Relaxed structures from a DFT study of interstitial O near the interface of HfO2/SiO2 on Si(001)

They can include metastable forms and reference structures, such as a clean host or a free molecule. Learned potentials proposed many of the starting structures, and made any amorphous part.

A periodic cell (H4Hf33O131Si122, charge -1, net moment 1 μB), relaxed in HSE06:
290
Lattice="10.8885 0 0 0 10.8885 0 1.0762 -0.3654 37.9438" pbc="T T T"
O 2.869 2.721 0.182
O 8.329 8.111 0.232
Si 4.045 3.847 0.291
Si 9.476 9.259 0.261
Si 1.609 1.723 0.431
Si 2.016 7.045 0.365
Si 4.115 9.386 0.419
Si 7.21 6.969 0.499
Si 7.52 1.792 0.575
Si 9.188 3.568 0.62
Si 0.256 8.141 1.536
Si 2.842 0.047 1.619
Si 8.499 0.013 1.709
Si 5.686 2.778 1.656
Si 3.038 5.461 1.712
Si 5.643 8.193 1.742
Si 8.317 5.38 1.798
Si 0.113 2.758 1.857
Si 4.285 1.375 2.972
Si 9.798 6.791 2.986
Si 1.54 9.525 2.99
Si 7.047 9.571 3.038
Si 1.573 4.158 3.061
Si 4.352 6.799 3.119
Si 9.794 1.287 3.188
Si 6.936 4.101 3.155
Si 5.643 0.024 4.37
Si 2.94 2.737 4.362
Si 8.36 2.702 4.425
Si 0.225 5.487 4.426
Si 2.923 8.186 4.372
Si 8.416 8.162 4.353
Si 5.653 5.465 4.523
Si 0.269 10.831 4.481
Si 4.296 9.541 5.743
Si 1.618 1.37 5.769
Si 6.991 1.361 5.765
Si 4.26 4.079 5.786
Si 9.743 4.088 5.754
Si 1.578 6.844 5.763
Si 7.069 6.835 5.785
Si 9.745 9.494 5.777
Si 2.963 0.017 7.135
Si 8.373 -0.005 7.089
Si 0.224 2.726 7.106
Si 5.646 2.729 7.116
Si 8.403 5.446 7.138
Si 2.918 5.472 7.111
Si 0.216 8.157 7.141
Si 5.673 8.19 7.112
Si 9.727 1.358 8.447
Si 4.323 1.38 8.497
Si 1.567 4.116 8.462
Si 7.01 4.08 8.471
Si 4.304 6.81 8.463
Si 9.753 6.805 8.508
Si 1.583 9.528 8.47
Si 7.038 9.546 8.474
Si 5.704 0.024 9.834
Si 11.068 -0.023 9.795
Si 8.359 2.704 9.82
Si 2.96 2.788 9.801
Si 5.657 5.446 9.826
Si 2.963 8.181 9.826
Si 8.377 8.175 9.842
Si 11.104 5.441 9.853
Si 1.568 1.384 11.034
Si 7.037 1.356 11.25
Si 4.32 4.111 11.232
Si 9.692 4.083 11.163
Si 1.592 6.822 11.178
Si 6.997 6.816 11.183
Si 4.368 9.536 11.164
Si 9.719 9.532 11.226
Si 2.98 0.094 12.353
Si 11.07 2.656 12.398
Si 8.341 5.459 12.534
Si 11.119 8.169 12.54
Si 8.343 -0.047 12.649
Si 5.682 2.734 12.605
Si 2.97 5.523 12.565
Si 5.696 8.181 12.593
Si 1.543 4.043 13.67
Si 1.679 9.617 13.688
Si 4.293 1.321 13.879
Si 9.781 1.326 13.879
Si 9.741 6.803 13.887
Si 7 4.126 13.98
Si 4.257 6.93 14.003
Si 7.031 9.47 14.11
Si 2.647 2.53 15.029
Si 10.929 5.158 15.027
Si 0.568 0.2 15.097
Si 8.692 2.951 15.139
Si 3.316 8.815 15.15
Si 5.133 10.416 15.167
Si 5.83 5.763 15.277
Si 8.251 7.819 15.423
O 1.576 1.405 15.523
O 9.824 4.058 15.586
O 7.049 6.759 15.684
H 0.827 5.771 16.115
O 8.093 2.181 16.445
O 3.07 3.316 16.377
O 11.217 10.277 16.492
H 5.395 -0.051 16.571
O 2.575 8.766 16.63
O 5.092 5.432 16.684
O 8.915 8.019 16.906
Si 1.308 9.389 17.457
O 6.51 3.646 17.85
Si 2.613 3.366 17.935
O 10.09 5.841 17.935
Si 7.839 2.731 17.957
O 11.287 8.179 17.974
O 1.098 3.958 18.058
Si 5.321 4.703 18.108
Si 9.864 7.435 18.109
O 9.25 3.416 18.356
O 2.68 1.874 18.523
O 3.853 4.194 18.603
Si 10.511 4.423 18.626
O 1.885 10.271 18.678
O 7.389 1.567 18.95
O 5.911 5.677 19.252
Si 2.041 0.773 19.509
O 9.203 7.696 19.581
O 0.567 1.33 19.905
O 6.66 10.129 19.899
Si 7.523 0.581 20.219
O 10.621 4.544 20.206
O 9.125 0.333 20.347
O 11.45 7.017 20.489
O 2.918 0.586 20.834
Si 6.42 5.395 20.773
Si 10.357 1.077 21.041
O 7.815 4.642 20.988
Si 10.02 7.598 21.014
Hf 5.9 9.016 21.321
O 6.463 6.923 21.389
O 5.31 4.428 21.475
O 7.04 1.173 21.631
O 3.143 5.843 21.693
O 9.976 2.428 21.913
Hf 9.638 4.475 21.873
O 10.056 8.924 21.876
O 4.117 8.286 22.002
O 2.963 3.183 22.139
O 9.274 6.574 22.112
Si 3.887 4.487 22.188
O 1.494 7.86 22.194
O 10.957 0.291 22.319
Si 2.938 7.261 22.421
O 7.293 9.079 22.61
O 5.015 10.538 22.591
Hf 3.216 1.04 22.741
O 11.336 4.856 23.111
Hf 11.447 9.336 23.242
Hf 7.48 7.143 23.288
O 2.464 10.041 23.355
Hf 6.562 0.783 23.536
O 1.582 1.868 23.628
O 4.947 2.02 23.654
O 3.858 4.688 23.838
Hf 10.417 1.61 23.925
O 6.666 5.284 23.865
O 8.368 1.914 23.999
O 9.032 4.562 24.008
Hf 1.864 3.844 24.142
O 3.217 7.261 24.081
O 5.729 7.677 24.215
Hf 4.319 9.263 24.159
Hf 10.382 5.979 24.735
O 11.39 7.829 24.701
O 10.617 -0.206 24.763
O 8.709 7.406 24.833
O 6.116 10.158 24.916
Hf 7.511 3.619 24.965
Hf 5.071 5.934 25.017
O 3.674 0.376 25.115
O 11.048 3.062 25.257
O 1.334 5.476 25.481
O 6.591 1.641 25.576
Hf 4.559 2.205 25.724
O 2.731 3.03 25.883
O 5.608 4.034 25.874
Hf 2.097 7.324 26.004
O 3.626 8.807 26.059
O 6.662 6.314 26.439
O 3.732 6.05 26.519
O 8.592 9.764 26.521
O 9.766 5.999 26.64
Hf 6.802 -0.223 26.749
Hf 8.283 7.575 26.831
Hf 10.496 10.459 26.81
O 1.437 0.8 26.902
O 7.967 3.747 26.898
O 1.227 9.143 26.906
Hf 3 10.501 26.939
O 9.922 1.488 27.05
Hf 0.941 2.741 27.136
O 4.704 0.877 27.384
O 6.493 8.845 27.603
Hf 6.512 4.912 27.905
O 1.904 6.904 28.087
O 9.945 7.931 28.077
O 7.265 1.121 28.217
O 10.385 3.916 28.221
O 2.243 3.79 28.329
Hf 8.859 2.513 28.374
O 4.914 3.648 28.425
Hf 3.357 5.492 28.478
O 8.026 6.144 28.603
Hf 9.96 5.859 28.763
O 5.192 6.391 28.887
O 2.752 9.72 28.9
O 10.588 10.344 28.892
Hf 11.7 8.523 28.986
Hf 5.589 1.863 29.202
O 0.914 1.878 29.405
O 7.284 3.459 29.425
Hf 5.752 8.331 29.404
O 5.388 10.486 29.697
O 3.72 1.511 29.921
O 11.064 6.941 30.146
Hf 2.355 2.98 30.208
O 9.25 1.878 30.282
O 2.889 5.109 30.385
O 7.363 8.217 30.397
Hf 3.589 10.371 30.543
Hf 10.876 0.501 30.594
O 9.539 4.635 30.795
O 4.399 8.483 30.923
O 0.892 9.368 30.9
O 5.85 2.488 31.261
Hf 7.92 3.235 31.396
O 1.943 0.842 31.638
O 1.07 3.691 31.689
Si 10.587 4.489 31.999
Si 7.71 8.417 31.954
O 3.513 3.394 32.08
O 7.079 4.921 32.11
Hf 11.158 7.861 32.134
O 9.168 7.858 32.219
O 9.88 0.113 32.307
O 2.396 7.217 32.279
O 7.465 9.961 32.342
Si 4.827 2.597 32.525
Hf 2.515 5.191 32.453
O 11.24 5.811 32.64
O 7.815 1.72 32.666
O 3.22 9.842 32.737
O 6.514 7.595 32.784
Si 8.41 0.258 32.942
O 4.245 1.129 32.924
Si 2.742 0.473 33.018
O 4.74 5.956 32.966
Hf 4.061 7.956 32.963
O 9.8 3.582 33.125
Si 6.386 5.944 33.108
O 5.429 3.306 33.869
O 11.193 8.705 33.944
O 1.923 0.779 34.343
O 2.445 5.208 34.427
O 7.194 5.841 34.528
O 8.262 0.068 34.568
Si 9.998 3.432 34.77
O 3.427 7.626 34.836
O 11.519 2.879 35.137
O 8.81 2.498 35.305
O 9.633 4.898 35.334
O 9.271 7.451 35.275
O 3.491 2.524 35.375
Si 5.114 2.787 35.388
Si 2.456 6.46 35.438
Si 10.766 8.127 35.369
O 6.208 1.573 35.547
Si 1.962 1.944 35.472
Si 8.488 6.053 35.491
Si 7.818 1.241 35.576
O 11.841 6.985 35.757
O 5.438 3.79 36.639
O 10.806 9.21 36.617
O 1.878 1.244 36.935
O 2.882 5.892 36.909
O 7.859 6.001 36.991
O 8.148 0.778 37.082
H 10.752 3.63 37.24
H 5.838 9.592 37.154
O 4.106 7.891 37.902

A periodic cell (H4Hf33O131Si122, charge -2), relaxed in HSE06:
290
Lattice="10.8885 0 0 0 10.8885 0 1.0762 -0.3654 37.9438" pbc="T T T"
O 2.872 2.716 0.216
Si 4.05 3.84 0.298
O 8.332 8.109 0.256
Si 9.48 9.255 0.256
Si 1.612 1.713 0.443
Si 2.023 7.043 0.366
Si 4.124 9.386 0.436
Si 7.213 6.964 0.504
Si 7.524 1.782 0.58
Si 9.193 3.561 0.63
Si 0.261 8.138 1.538
Si 2.848 0.043 1.636
Si 8.508 0.007 1.716
Si 5.693 2.773 1.665
Si 3.044 5.458 1.718
Si 8.321 5.375 1.807
Si 5.65 8.187 1.755
Si 0.116 2.75 1.87
Si 4.293 1.372 2.986
Si 9.804 6.787 2.993
Si 1.544 9.517 3.001
Si 7.055 9.567 3.047
Si 1.579 4.153 3.069
Si 4.355 6.794 3.13
Si 9.798 1.281 3.201
Si 6.942 4.095 3.166
Si 5.65 0.019 4.383
Si 2.945 2.734 4.374
Si 8.365 2.697 4.439
Si 0.23 5.483 4.435
Si 2.927 8.18 4.385
Si 8.423 8.158 4.363
Si 5.658 5.46 4.535
Si 0.274 10.825 4.494
Si 1.623 1.366 5.781
Si 6.997 1.355 5.779
Si 4.264 4.075 5.799
Si 9.75 4.084 5.767
Si 1.582 6.837 5.777
Si 7.075 6.83 5.797
Si 4.302 9.535 5.756
Si 9.75 9.488 5.791
Si 2.968 0.012 7.148
Si 8.378 -0.011 7.105
Si 0.23 2.721 7.121
Si 5.651 2.724 7.129
Si 2.924 5.466 7.127
Si 5.678 8.184 7.127
Si 8.409 5.442 7.151
Si 0.22 8.151 7.155
Si 4.329 1.374 8.511
Si 9.732 1.355 8.463
Si 1.575 4.108 8.479
Si 7.014 4.077 8.484
Si 4.311 6.804 8.48
Si 9.758 6.799 8.525
Si 1.585 9.523 8.483
Si 7.043 9.539 8.492
Si 11.072 -0.027 9.811
Si 8.36 2.701 9.835
Si 2.97 2.781 9.821
Si 5.664 5.439 9.845
Si 2.967 8.178 9.838
Si 5.709 0.02 9.851
Si 11.111 5.435 9.87
Si 8.381 8.167 9.863
Si 1.577 1.375 11.051
Si 9.694 4.079 11.177
Si 1.602 6.817 11.193
Si 7.002 6.807 11.208
Si 4.369 9.534 11.179
Si 9.72 9.53 11.244
Si 7.038 1.355 11.269
Si 4.333 4.1 11.256
Si 2.985 0.087 12.381
Si 11.072 2.648 12.404
Si 11.127 8.169 12.549
Si 5.69 2.724 12.644
Si 8.349 5.449 12.56
Si 2.983 5.517 12.58
Si 5.692 8.179 12.609
Si 8.34 -0.047 12.668
Si 1.543 4.04 13.669
Si 1.688 9.603 13.712
Si 4.289 1.31 13.918
Si 9.797 1.314 13.891
Si 9.749 6.813 13.896
Si 7.022 4.112 14.02
Si 4.268 6.92 14.025
Si 7.013 9.476 14.126
Si 2.627 2.527 15.044
Si 10.952 5.178 15.034
Si 0.569 0.175 15.126
Si 8.74 2.944 15.168
Si 3.287 8.771 15.199
Si 5.107 10.392 15.217
Si 5.861 5.768 15.297
Si 8.265 7.849 15.427
O 1.569 1.392 15.538
O 9.856 4.073 15.592
O 7.087 6.763 15.691
H 0.858 5.794 16.114
O 3.017 3.359 16.369
O 8.226 2.151 16.488
O 11.212 10.244 16.511
H 5.396 -0.067 16.611
O 2.478 8.652 16.634
O 5.118 5.454 16.696
O 8.942 8.112 16.887
Si 1.298 9.38 17.516
O 6.48 3.551 17.698
Si 2.589 3.415 17.94
O 10.078 5.954 17.928
Si 7.868 2.751 17.967
O 1.08 4.034 18.067
Si 5.349 4.65 18.084
Si 9.792 7.53 18.17
O 11.224 8.284 18.192
O 9.223 3.546 18.39
O 2.661 1.927 18.52
O 3.858 4.213 18.571
Si 10.501 4.542 18.636
O 1.989 10.31 18.62
O 7.456 1.616 18.992
O 6.046 5.488 19.253
Si 2.069 0.79 19.498
O 8.969 7.754 19.548
O 11.441 1.266 19.828
O 6.614 10.198 19.924
O 4.246 8.059 19.999
O 10.662 4.765 20.2
Si 7.522 0.596 20.25
O 9.121 0.279 20.378
O 2.926 0.631 20.835
Si 6.369 5.157 20.815
Si 10.394 1.017 21.017
O 7.789 4.448 21.079
Hf 5.772 8.822 21.11
Si 3.318 7.511 21.23
Si 9.071 7.983 21.171
O 3.248 5.883 21.294
O 5.21 4.176 21.394
O 6.339 6.616 21.509
O 1.856 8.085 21.503
O 10.29 8.864 21.569
O 7.11 1.253 21.651
O 10.054 2.41 21.846
Hf 9.657 4.469 21.838
O 7.718 8.561 21.901
Si 3.785 4.553 22.041
O 9.216 6.559 21.991
O 2.773 3.304 22.103
O 11.049 0.228 22.269
O 4.302 8.14 22.377
O 5.235 10.397 22.546
Hf 3.194 1.006 22.775
Hf 0.858 9.122 22.87
O 11.261 4.879 23.105
Hf 7.51 6.688 23.318
O 2.609 10.016 23.319
Hf 6.516 0.863 23.498
O 1.609 1.857 23.644
O 4.862 2.026 23.59
O 3.753 4.835 23.684
O 6.448 5.043 23.837
Hf 10.453 1.556 23.887
O 8.849 4.886 23.928
O 8.409 2.032 23.99
Hf 1.86 3.884 24.071
O 5.975 7.628 24.226
Hf 4.446 9.142 24.194
O 11.546 7.803 24.419
O 3.441 7.307 24.462
O 10.622 -0.193 24.734
Hf 10.431 6.07 24.69
O 8.763 7.462 24.762
O 6.274 10.165 24.847
Hf 7.485 3.631 24.995
Hf 4.976 5.969 24.984
O 3.712 0.386 25.116
O 11.002 3.097 25.184
O 6.559 1.683 25.516
O 1.348 5.511 25.476
Hf 4.522 2.232 25.706
O 2.706 3.09 25.817
O 5.565 4.024 25.924
Hf 2.211 7.333 25.998
O 3.801 8.89 26.244
O 6.706 6.279 26.372
O 8.637 9.789 26.503
O 3.764 5.964 26.602
O 9.778 6.023 26.592
Hf 6.866 -0.233 26.701
Hf 8.299 7.59 26.741
Hf 10.555 10.497 26.729
O 1.253 9.147 26.842
O 1.442 0.859 26.875
O 7.957 3.755 26.917
O 9.93 1.521 27.033
Hf 3.034 10.549 26.952
Hf 0.917 2.794 27.061
O 4.66 0.994 27.395
O 6.558 8.846 27.57
Hf 6.486 4.941 27.886
O 9.952 7.925 28.036
O 1.963 6.949 28.142
O 7.25 1.143 28.168
O 10.376 3.932 28.201
O 2.223 3.791 28.327
Hf 8.859 2.512 28.366
O 4.892 3.702 28.504
Hf 3.358 5.498 28.524
O 8.018 6.145 28.581
Hf 9.944 5.878 28.712
O 5.206 6.422 28.897
O 2.686 9.787 28.921
O 10.593 10.35 28.857
Hf 11.689 8.531 28.953
Hf 5.579 1.897 29.174
O 0.887 1.881 29.442
O 7.269 3.449 29.424
Hf 5.769 8.356 29.364
O 5.366 10.475 29.632
O 3.728 1.517 29.949
O 11.026 6.943 30.131
Hf 2.341 2.967 30.202
O 9.214 1.845 30.276
O 2.865 5.087 30.427
O 7.361 8.242 30.395
Hf 3.587 10.374 30.534
Hf 10.859 0.478 30.568
O 9.525 4.589 30.818
O 4.409 8.488 30.911
O 11.744 9.35 30.892
O 5.845 2.471 31.273
Hf 7.905 3.214 31.38
O 1.946 0.81 31.646
O 1.066 3.66 31.715
Si 10.579 4.457 32.012
Si 7.699 8.417 31.954
O 3.501 3.372 32.109
O 7.08 4.904 32.124
Hf 11.138 7.838 32.102
O 9.151 7.85 32.234
O 9.875 0.101 32.309
O 2.386 7.195 32.273
O 7.452 9.957 32.366
Si 4.821 2.579 32.53
Hf 2.495 5.163 32.462
O 11.228 5.79 32.639
O 7.815 1.719 32.692
O 6.506 7.583 32.778
O 3.223 9.822 32.751
Si 8.412 0.254 32.946
Hf 4.056 7.937 32.929
Si 2.742 0.452 33.022
O 4.246 1.112 32.95
O 4.741 5.938 32.981
Si 6.385 5.934 33.109
O 9.815 3.562 33.163
O 5.429 3.286 33.88
O 11.195 8.678 33.936
O 1.929 0.765 34.355
O 2.434 5.196 34.449
O 7.199 5.839 34.535
O 8.276 0.061 34.581
Si 10.006 3.421 34.794
O 3.435 7.621 34.832
O 11.524 2.864 35.178
O 9.279 7.439 35.296
O 3.498 2.505 35.409
O 8.821 2.491 35.35
Si 5.119 2.77 35.393
O 9.636 4.886 35.368
Si 2.466 6.461 35.435
Si 10.775 8.116 35.362
Si 1.969 1.925 35.482
Si 8.491 6.044 35.495
Si 7.827 1.229 35.584
O 6.216 1.561 35.572
O 11.855 6.991 35.787
O 10.803 9.206 36.617
O 5.441 3.776 36.65
O 2.9 5.894 36.914
O 1.887 1.222 36.952
O 7.856 6 37.001
O 8.148 0.758 37.098
H 5.849 9.597 37.174
H 10.77 3.633 37.26
O 4.112 7.895 37.924

A periodic cell (H4Hf33O130Si122), relaxed in r2SCAN:
289
Lattice="10.8885 0 0 0 10.8885 0 1.0762 -0.3654 37.9438" pbc="T T T"
O 2.91 2.73 0.129
O 8.373 8.107 0.187
Si 9.51 9.27 0.248
Si 4.082 3.864 0.267
Si 1.643 1.74 0.413
Si 2.054 7.051 0.352
Si 4.16 9.386 0.4
Si 7.249 6.973 0.491
Si 7.561 1.807 0.556
Si 9.241 3.587 0.594
Si 0.303 8.159 1.528
Si 2.889 0.057 1.599
Si 5.733 2.799 1.642
Si 8.545 0.03 1.701
Si 3.087 5.474 1.705
Si 5.693 8.208 1.738
Si 8.371 5.393 1.789
Si 0.163 2.779 1.851
Si 4.338 1.387 2.965
Si 9.852 6.805 2.99
Si 1.597 9.539 2.989
Si 7.102 9.584 3.041
Si 1.629 4.169 3.067
Si 4.407 6.811 3.119
Si 9.849 1.302 3.185
Si 6.993 4.113 3.154
Si 5.704 0.044 4.379
Si 8.421 2.718 4.436
Si 3.003 2.752 4.372
Si 0.289 5.506 4.438
Si 2.986 8.203 4.38
Si 8.479 8.181 4.367
Si 0.332 -0.038 4.486
Si 5.718 5.483 4.529
Si 1.685 1.383 5.787
Si 7.059 1.377 5.783
Si 4.331 4.095 5.801
Si 9.812 4.103 5.773
Si 7.136 6.849 5.805
Si 1.65 6.86 5.782
Si 9.817 9.512 5.796
Si 4.365 9.556 5.76
Si 8.45 0.017 7.116
Si 0.298 2.744 7.135
Si 5.722 2.749 7.142
Si 2.998 5.492 7.138
Si 5.747 8.211 7.141
Si 3.037 0.033 7.161
Si 8.479 5.465 7.166
Si 0.296 8.177 7.167
Si 4.404 1.395 8.528
Si 9.807 1.378 8.489
Si 1.651 4.133 8.493
Si 7.091 4.096 8.508
Si 4.386 6.829 8.504
Si 9.839 6.822 8.54
Si 1.666 9.542 8.51
Si 7.123 9.563 8.508
Si 11.155 -0.006 9.841
Si 3.048 2.808 9.84
Si 5.796 0.048 9.872
Si 8.444 2.728 9.873
Si 0.306 5.46 9.894
Si 5.752 5.471 9.874
Si 3.05 8.2 9.881
Si 8.472 8.197 9.882
Si 1.657 1.405 11.081
Si 9.783 4.112 11.22
Si 1.68 6.832 11.239
Si 7.108 6.838 11.237
Si 4.472 9.562 11.213
Si 7.127 1.371 11.309
Si 4.418 4.127 11.277
Si 9.813 9.546 11.285
Si 3.085 0.127 12.4
Si 11.155 2.673 12.453
Si 3.073 5.53 12.621
Si 8.459 5.502 12.617
Si 5.821 8.212 12.648
Si 11.208 8.18 12.614
Si 8.441 -0.033 12.718
Si 5.784 2.765 12.669
Si 1.636 4.048 13.726
Si 1.797 9.627 13.724
Si 4.392 1.352 13.945
Si 9.878 1.338 13.956
Si 7.126 4.152 14.049
Si 9.852 6.832 14.026
Si 4.392 6.941 14.038
Si 7.159 9.48 14.212
Si 0.669 0.177 15.145
Si 2.715 2.525 15.094
Si 11.059 5.165 15.121
Si 8.815 2.981 15.229
Si 3.46 8.828 15.165
Si 5.249 10.446 15.223
Si 5.958 5.79 15.337
O 1.672 1.376 15.624
Si 8.374 7.836 15.618
O 9.963 4.062 15.714
O 7.159 6.773 15.871
H 0.983 5.758 16.206
O 3.09 3.356 16.44
O 11.309 10.187 16.516
H 5.467 -0.033 16.641
O 8.207 2.258 16.564
O 5.132 5.391 16.687
O 2.747 8.768 16.664
O 9.028 8.045 17.143
Si 1.449 9.334 17.458
Si 2.661 3.372 17.998
O 6.628 3.749 17.999
O 10.114 5.809 17.978
O 0.644 8.05 18.003
Si 7.909 2.768 18.073
Si 5.363 4.742 18.141
O 1.157 3.975 18.211
Si 10.078 7.402 18.231
O 2.673 1.863 18.546
O 9.325 3.389 18.615
O 3.924 4.169 18.671
O 1.944 10.229 18.707
Si 10.574 4.451 18.753
O 7.366 1.557 18.968
O 5.865 5.822 19.242
Si 2.007 0.754 19.495
O 9.79 7.623 19.843
O 11.378 1.238 19.856
O 6.516 10.096 19.864
Si 7.419 0.528 20.205
O 10.713 4.809 20.314
O 9.019 0.221 20.354
O 2.869 0.606 20.834
Si 6.371 5.542 20.756
Si 10.255 1.024 20.981
O 7.764 4.773 20.965
Hf 5.641 9.057 21.269
O 6.485 7.081 21.355
Si 10.238 7.626 21.398
O 5.221 4.657 21.491
O 3.763 8.254 21.507
O 6.894 1.12 21.604
O 2.832 5.81 21.556
O 1.011 7.71 21.744
O 9.866 2.42 21.781
Hf 9.55 4.439 21.848
O 2.974 3.195 22.13
Si 3.756 4.594 22.121
Si 2.6 7.307 22.122
O 9.763 8.919 22.198
O 10.83 0.296 22.303
O 9.416 6.512 22.328
O 4.798 10.468 22.571
Hf 3.136 1.079 22.714
O 7.047 9.292 22.658
O 11.275 4.782 23.087
O 2.277 10.011 23.229
Hf 7.368 7.335 23.277
Hf 11.258 9.459 23.408
Hf 6.513 0.579 23.499
O 1.483 1.896 23.546
O 4.904 1.912 23.639
O 3.734 4.858 23.761
O 2.806 7.465 23.766
Hf 10.31 1.707 23.867
O 8.267 1.768 23.927
O 6.75 5.378 23.852
O 9.025 4.31 23.968
O 5.46 7.631 24.012
Hf 1.822 3.851 24.132
Hf 4.064 9.242 24.125
O 11.215 7.808 24.643
Hf 10.231 5.928 24.665
O 10.538 -0.113 24.783
O 8.566 7.436 24.838
Hf 7.426 3.498 24.918
Hf 5.09 5.861 24.991
O 5.899 10.066 24.967
O 3.479 0.317 25.053
O 11.01 3.027 25.27
O 1.203 5.464 25.426
O 6.55 1.54 25.556
Hf 4.499 2.104 25.682
O 5.517 3.94 25.697
O 2.705 2.998 25.835
Hf 1.952 7.289 25.933
O 3.488 8.731 26.005
O 3.631 6.046 26.393
O 6.575 6.277 26.437
O 8.502 9.755 26.494
O 9.661 5.974 26.587
O 7.869 3.698 26.844
Hf 8.202 7.568 26.843
Hf 10.382 10.451 26.85
Hf 6.677 10.625 26.753
O 1.372 0.769 26.931
O 1.111 9.119 26.85
Hf 2.904 10.446 26.921
O 9.856 1.478 27.055
Hf 0.887 2.71 27.135
O 4.639 0.77 27.332
O 6.434 8.775 27.595
Hf 6.477 4.89 27.931
O 1.8 6.868 28.013
O 9.873 7.919 28.051
O 7.203 1.097 28.209
O 10.326 3.905 28.187
O 4.892 3.581 28.331
O 2.213 3.768 28.277
Hf 8.794 2.501 28.371
Hf 3.28 5.49 28.403
O 7.974 6.123 28.61
Hf 9.916 5.838 28.749
O 5.124 6.347 28.84
O 2.687 9.657 28.86
O 10.516 10.328 28.901
Hf 11.639 8.504 28.97
Hf 5.543 1.835 29.198
O 0.865 1.882 29.384
O 7.249 3.475 29.415
Hf 5.692 8.294 29.406
O 5.326 10.448 29.671
O 3.662 1.481 29.873
O 11.028 6.929 30.116
Hf 2.322 2.979 30.179
O 9.213 1.875 30.269
O 2.846 5.117 30.318
O 7.313 8.186 30.382
Hf 3.514 10.332 30.516
Hf 10.845 0.503 30.6
O 9.515 4.647 30.744
O 4.327 8.448 30.894
O 0.882 9.364 30.877
O 5.819 2.477 31.223
Hf 7.896 3.237 31.399
O 1.905 0.846 31.619
O 1.043 3.69 31.658
Si 7.674 8.409 31.941
O 3.499 3.4 32.029
Si 10.557 4.496 31.962
O 7.048 4.928 32.081
Hf 11.135 7.863 32.136
O 9.141 7.858 32.193
O 9.849 0.114 32.299
O 2.365 7.214 32.261
O 7.432 9.96 32.306
Hf 2.497 5.191 32.433
Si 4.805 2.598 32.502
O 7.769 1.715 32.649
O 11.207 5.814 32.617
O 3.185 9.839 32.706
O 6.474 7.596 32.777
Si 8.37 0.252 32.934
O 4.22 1.13 32.896
O 4.703 5.946 32.94
Si 2.716 0.475 33.002
Hf 4.03 7.954 32.964
O 9.749 3.58 33.07
Si 6.353 5.938 33.101
O 5.422 3.314 33.834
O 11.182 8.712 33.925
O 1.909 0.776 34.333
O 2.42 5.199 34.399
O 7.17 5.836 34.514
O 8.228 0.059 34.556
Si 9.974 3.435 34.73
O 3.39 7.618 34.817
O 11.499 2.883 35.079
O 9.246 7.466 35.241
O 8.783 2.504 35.262
O 3.477 2.553 35.331
O 9.624 4.91 35.279
Si 5.105 2.805 35.369
Si 2.425 6.443 35.432
Si 10.747 8.131 35.358
O 6.188 1.577 35.529
Si 1.951 1.961 35.452
Si 8.474 6.059 35.474
Si 7.799 1.242 35.569
O 11.805 6.963 35.727
O 5.45 3.822 36.601
O 10.824 9.223 36.591
O 1.881 1.276 36.921
O 2.877 5.891 36.896
O 7.874 5.998 36.983
O 8.16 0.786 37.068
H 5.888 9.589 37.134
H 10.806 3.654 37.213
O 4.162 7.878 37.862
